second transition state in the aqueous cleavage of the Ge-Ge bond of GeH2F-GeH3 (a cluster model of germanium) by HF, 3 further explicit waters, etchant at 1 mol/L, associative path; at this point: Ge-Ge breaks and H transfer; B3LYP-D4/C-PCM; length of the Ge–Ge bond to the leaving group 3.726 Å; magnitude of the imaginary frequency ν‡ 746 cm⁻¹
second transition state in the aqueous cleavage of the Ge-Ge bond of GeH2(OH)-GeH3 (a cluster model of germanium) by F⁻, 3 further explicit waters, etchant at 1 mol/L, associative path; at this point: Ge-Ge breaks; B3LYP-D4/C-PCM; length of the Ge–Ge bond to the leaving group 3.861 Å; magnitude of the imaginary frequency ν‡ 58 cm⁻¹
first intermediate in the aqueous cleavage of the Ge-Ge bond of Ge(OGeH3)3-GeH3 (a cluster model of germanium under its native oxide) by OH⁻, 3 further explicit waters, etchant at 1 mol/L, associative path; at this point: adduct; B3LYP-D4/C-PCM; length of the Ge–Ge bond to the leaving group 2.448 Å
transition state in the aqueous oxidation of the Ge-Ge bond of Ge(GeH3)(SiH3)(OH)-GeH3 (a cluster model of SiGe) by HO2⁻, 3 further explicit waters, etchant at 1 mol/L, one-step oxidation; at this point: 2 Ge-O bonds form, Ge-Ge breaks, O-O breaks and H transfer; B3LYP-D4/C-PCM; length of the Ge–Ge bond to the leaving group 2.644 Å; magnitude of the imaginary frequency ν‡ 488 cm⁻¹; Ge-O distance (forming bond) 1.914 Å; bond angle between the attacking and departing groups 64 deg
second intermediate in the aqueous cleavage of the Ge-Ge bond of Ge(GeH3)(OH)2-GeH3 (a cluster model of germanium) by water, 3 further explicit waters, in pure water, associative path; at this point: with the bond broken and a new group on the center; B3LYP-D4/C-PCM; length of the Ge–Ge bond to the leaving group 4.181 Å
second transition state in the aqueous oxidation of the Ge-Ge bond of Ge(GeH3)F2-GeH3 (a cluster model of germanium) by H2O2, 3 further explicit waters, etchant at 1 mol/L, multistep oxidation; at this point: Ge-O forms, Ge-Ge breaks and O-O breaks; B3LYP-D4/C-PCM; length of the Ge–Ge bond to the leaving group 2.548 Å; magnitude of the imaginary frequency ν‡ 498 cm⁻¹
the first intermediate in the aqueous cleavage of the Ge-Ge bond of Ge(GeH3)(OH)2-GeH3 (a cluster model of germanium) by H2F3⁻, 3 further explicit waters, etchant at 1 mol/L, associative path; at this point: adduct; B3LYP-D4/C-PCM; length of the Ge–Ge bond to the leaving group 2.439 Å; length of the new Ge-F bond 2.031 Å; angle between the newly formed bond and the leaving-group bond 87 deg
second intermediate in the aqueous oxidation of the Ge-Ge bond of GeF3-GeH3 (a cluster model of germanium) by H2O2, 3 further explicit waters, etchant at 1 mol/L, multistep oxidation; at this point: with the bond broken and nothing in its place; B3LYP-D4/C-PCM; length of the Ge–Ge bond to the leaving group 5.210 Å
third transition state in the aqueous cleavage of the Ge-Ge bond of GeH3-GeH3 (a cluster model of germanium) by F⁻, 3 further explicit waters, etchant at 1 mol/L, direct path with no adduct; at this point: H transfer; B3LYP-D4/C-PCM; length of the Ge–Ge bond to the leaving group 4.191 Å; magnitude of the imaginary frequency ν‡ 1378 cm⁻¹
intermediate in the aqueous cleavage of the Ge-Ge bond of Ge(GeH3)(OH)2-GeH3 (a cluster model of germanium) by water (helped by H3PO4), 3 further explicit waters, etchant at 1 mol/L, direct path with no adduct; at this point: with the bond broken and a new group on the center; B3LYP-D4/C-PCM; length of the Ge–Ge bond to the leaving group 4.276 Å
second intermediate in the aqueous cleavage of the Ge-Ge bond of GeHF2-GeH3 (a cluster model of germanium) by HF2⁻, 3 further explicit waters, etchant at 1 mol/L, associative path; at this point: adduct; B3LYP-D4/C-PCM; length of the Ge–Ge bond to the leaving group 2.446 Å
second transition state in the aqueous cleavage of the Ge-Ge bond of Ge(GeH3)(OH)2-GeH3 (a cluster model of germanium) by HF with H3O⁺, 3 further explicit waters, etchant at 1 mol/L, its parts already together, associative path; at this point: Ge-Ge breaks and 2 H transfers; B3LYP-D4/C-PCM; length of the Ge–Ge bond to the leaving group 3.566 Å; magnitude of the imaginary frequency ν‡ 50 cm⁻¹
transition state in the aqueous oxidation of the Ge-Ge bond of Ge(SiH3)2(OH)-GeH3 (a cluster model of SiGe) by HO2⁻, 3 further explicit waters, etchant at 1 mol/L, one-step oxidation; at this point: 2 Ge-O bonds form, Ge-Ge breaks, O-O breaks and H transfer; B3LYP-D4/C-PCM; length of the Ge–Ge bond to the leaving group 2.659 Å; magnitude of the imaginary frequency ν‡ 485 cm⁻¹; Ge-O distance (forming bond) 1.914 Å; bond angle between the attacking and departing groups 64 deg
first transition state in the aqueous cleavage of the Ge-Ge bond of GeH(GeH3)(SiH3)-GeH3 (a cluster model of SiGe) by OH⁻, 3 further explicit waters, etchant at 1 mol/L, direct path with no adduct; at this point: Ge-O forms, Ge-Ge breaks and H transfer; B3LYP-D4/C-PCM; length of the Ge–Ge bond to the leaving group 2.691 Å; magnitude of the imaginary frequency ν‡ 44 cm⁻¹; Ge-O distance (forming bond) 2.134 Å; bond angle between the attacking and departing groups 176 deg
second intermediate in the aqueous cleavage of the Ge-Ge bond of Ge(GeH3)(OH)2-GeH3 (a cluster model of germanium) by H3PO4, 3 further explicit waters, etchant at 1 mol/L, associative path; at this point: with the bond broken and a new group on the center; B3LYP-D4/C-PCM; length of the Ge–Ge bond to the leaving group 4.969 Å
aqueous GeH3-GeH3, before any attack on the bond shown by the dash; B3LYP-D4/C-PCM; length of the Ge–Ge bond to the leaving group 2.433 Å
third transition state in the aqueous cleavage of the Ge-Ge bond of Ge(SiH3)2(OH)-GeH3 (a cluster model of SiGe) by water, 3 further explicit waters, in pure water, associative path; at this point: H transfer; B3LYP-D4/C-PCM; length of the Ge–Ge bond to the leaving group 4.237 Å; magnitude of the imaginary frequency ν‡ 488 cm⁻¹
first intermediate in the aqueous cleavage of the Ge-Ge bond of Ge(GeH3)(SiH3)(OH)-GeH3 (a cluster model of SiGe) by HF2⁻, 3 further explicit waters, etchant at 1 mol/L, direct path with no adduct; at this point: with the bond broken and a new group on the center; B3LYP-D4/C-PCM; length of the Ge–Ge bond to the leaving group 3.692 Å; length of the new Ge-F bond 1.838 Å; angle between the newly formed bond and the leaving-group bond 169 deg
Ge(GeH₃)₂F-GeH₃ in an aqueous medium, before any attack on the bond shown by the dash; B3LYP-D4/C-PCM; length of the Ge–Ge bond to the leaving group 2.447 Å